Crystal  Symmetry  Functional  Result
Ce₂Ir₃Be  No. 166  r²SCAN  EFG V_zz (Be) -0.37 ×10²¹ V/m²; beryllium electric field gradient (EFG) asymmetry parameter 0.00; magnitude of C_Q(Be) 0.468 MHz; highest-frequency Be NQR line 0.234 MHz
La₂In  No. 62  r²SCAN  Fermi-level DOS projected onto La 5d orbitals (per eV per La atom) 1.10; Fermi-level DOS projected onto La 4f orbitals (per eV per La atom) 0.10; Fermi-level DOS projected onto In 5s orbitals (per eV per In atom) 0.022; Fermi-level DOS projected onto In 5p orbitals (per eV per In atom) 0.35
Tl₃NbF₈  No. 186  r²SCAN  E_f -2.73 eV/atom
BaAg2Au3  Cmcm  r²SCAN  intraband plasma frequency 3.78 eV; Fermi-surface rms average of v_F 6.20 ×10⁵ m/s; product of resistivity and mean free path 23.1 ×10⁻¹⁶ Ω m²; lowest free-carrier plasma energy 3.25 eV; Drude plasma energy (maximum over directions) 4.42 eV; ρλ product along the best axis 18.6 ×10⁻¹⁶ Ω m²
YCuO₃  No. 185  r²SCAN  CIE 1976 lightness 63; a* -3; color parameter b* 30; metric chroma C*_ab 31
K₄SrBr₆  No. 167  HSE  calculated band-gap energy 5.47 eV
V₂Rh₃Pt₃  No. 47  r²SCAN  3d orbital population per V atom (occupied states) 3.7; centre of gravity of the occupied V 3d states with respect to the Fermi energy -2.37 eV; 4d orbital population per Rh atom (occupied states) 8.2; centre of gravity of the occupied Rh 4d states with respect to the Fermi energy -3.12 eV; 5d orbital population per Pt atom (occupied states) 8.8; centre of gravity of the occupied Pt 5d states with respect to the Fermi energy -4.16 eV
SrPdF₆  No. 166  r²SCAN  density-of-states mass of conduction electrons 15 mₑ; CB effective density of states at 300 K 1.4e+21 cm⁻³; energy separation between the two lowest conduction bands 0.00 eV; hole eff. mass 5.3 mₑ; m_dh* 12 mₑ; effective density of states in the valence band at 300 K 1e+21 cm⁻³
MnSn4  I4/mmm  r²SCAN  net magnetic moment μ 0.72 Bohr magnetons per atom
Tb₆OsI₁₀  No. 2  r2SCAN+rVV10  Bader volume averaged over Tb sites 18.7 Å³; Bader volume averaged over Os sites 36.9 Å³; Bader volume averaged over I sites 47.4 Å³
Rh₄Pt  No. 71  r²SCAN  spectral position of the reflectivity minimum 400 nm; reflectance at the dip minimum 74 %
BaZnSi  No. 187  r²SCAN  magnitude of C_Q(Zn) 35.1 MHz; highest-frequency Zn NQR line 10.5 MHz; EFG V_zz (Si) -0.53 ×10²¹ V/m²; silicon electric field gradient (EFG) asymmetry parameter 0.00